[MACE-MPA-0 (machine-learned potential)] tetragonal Mn3CoAl4 (P4/mmm): elastic constant C44 = 127.1 GPa, Poisson's ratio (Hill average) = 0.254, longitudinal speed of sound in a polycrystal = 6.880 km/s, transverse speed of sound in a polycrystal = 3.952 km/s, elastic Debye temperature = 557.7 K
[SevenNet-0 (machine-learned potential)] tetragonal ScPt2Ga7 (I4/mmm): elastic constant C44 = 12.74 GPa, Poisson's ratio (Hill average) = 0.424, longitudinal speed of sound in a polycrystal = 3.523 km/s, transverse speed of sound in a polycrystal = 1.282 km/s, elastic Debye temperature = 165.8 K
[PET-OMat-S (machine-learned potential)] tetragonal Fe5Pt4Ni (P4/mmm): elastic constant C44 = 149.3 GPa, Poisson's ratio (Hill average) = 0.260, longitudinal speed of sound in a polycrystal = 5.056 km/s, transverse speed of sound in a polycrystal = 2.877 km/s, elastic Debye temperature = 406.2 K
[PET-MAD-S 1.6 (machine-learned potential)] SrCa2N2 (P-3m1): elastic constant C44 = 50.98 GPa, Poisson's ratio (Hill average) = 0.301, longitudinal speed of sound in a polycrystal = 5.568 km/s, transverse speed of sound in a polycrystal = 2.972 km/s, elastic Debye temperature = 373.4 K
[PET-OMat-S (machine-learned potential)] trigonal Nb10Pb7 (P-31m): elastic constant C44 = 37.71 GPa, Poisson's ratio (Hill average) = 0.346, longitudinal speed of sound in a polycrystal = 3.604 km/s, transverse speed of sound in a polycrystal = 1.749 km/s, elastic Debye temperature = 209.6 K
[HSE] hexagonal K2AgAuTe2 (P-6m2): elastic constant C44 = 9.98 GPa, Poisson's ratio (Hill average) = 0.264, longitudinal speed of sound in a polycrystal = 2.944 km/s, transverse speed of sound in a polycrystal = 1.666 km/s, elastic Debye temperature = 173.3 K
[SevenNet-l3i5 (machine-learned potential)] NaCuSe (P63/mmc): elastic constant C44 = 9.42 GPa, Poisson's ratio (Hill average) = 0.308, longitudinal speed of sound in a polycrystal = 3.823 km/s, transverse speed of sound in a polycrystal = 2.015 km/s, elastic Debye temperature = 245.6 K
[MACE-MPA-0 (machine-learned potential)] tetragonal Zr3Co2Cu (P4/mmm): elastic constant C44 = 23.11 GPa, Poisson's ratio (Hill average) = 0.394, longitudinal speed of sound in a polycrystal = 4.545 km/s, transverse speed of sound in a polycrystal = 1.902 km/s, elastic Debye temperature = 250.6 K
[SevenNet-l3i5 (machine-learned potential)] rhombohedral HgGaSbS (R3m): elastic constant C44 = 15.55 GPa, Poisson's ratio (Hill average) = 0.298, longitudinal speed of sound in a polycrystal = 3.046 km/s, transverse speed of sound in a polycrystal = 1.634 km/s, elastic Debye temperature = 177.7 K
[PET-OMat-S (machine-learned potential)] La2RhCuB2N2 (P-4m2): elastic constant C44 = 65.86 GPa, Poisson's ratio (Hill average) = 0.303, longitudinal speed of sound in a polycrystal = 5.652 km/s, transverse speed of sound in a polycrystal = 3.005 km/s, elastic Debye temperature = 416.6 K
[PET-OMat-S (machine-learned potential)] rhombohedral Ti4Ru3 (R-3): elastic constant C44 = 92.35 GPa, Poisson's ratio (Hill average) = 0.309, longitudinal speed of sound in a polycrystal = 6.123 km/s, transverse speed of sound in a polycrystal = 3.219 km/s, elastic Debye temperature = 435.7 K
[r²SCAN] hexagonal CsIF2 (P63/mmc): elastic constant C44 = -0.26 GPa
[r²SCAN] cubic NbMo (Pm-3m): elastic constant C44 = 56.17 GPa, Poisson's ratio (Hill average) = 0.344, longitudinal speed of sound in a polycrystal = 5.914 km/s, transverse speed of sound in a polycrystal = 2.885 km/s, elastic Debye temperature = 377.7 K; vs measured: Nb0.5Mo0.5 (alloy, bcc, Im-3m): Debye temperature 380 K (calorimetric)
[MACE-MPA-0 (machine-learned potential)] tetragonal Pd4Si (P4/nmm): elastic constant C44 = 50.98 GPa, Poisson's ratio (Hill average) = 0.339, longitudinal speed of sound in a polycrystal = 4.843 km/s, transverse speed of sound in a polycrystal = 2.392 km/s, elastic Debye temperature = 320.6 K; vs measured: Pd4Si (amorphous): Poisson's ratio 0.4
[GGA-PBEsol] tetragonal SrLaRu2Pb2 (P4mm): elastic constant C44 = 10.83 GPa, Poisson's ratio (Hill average) = 0.314, longitudinal speed of sound in a polycrystal = 3.143 km/s, transverse speed of sound in a polycrystal = 1.638 km/s, elastic Debye temperature = 184.9 K
[PET-OMat-S (machine-learned potential)] tetragonal NiAgIr6 (P4/mmm): elastic constant C44 = 128.8 GPa, Poisson's ratio (Hill average) = 0.319, longitudinal speed of sound in a polycrystal = 4.664 km/s, transverse speed of sound in a polycrystal = 2.407 km/s, elastic Debye temperature = 329.2 K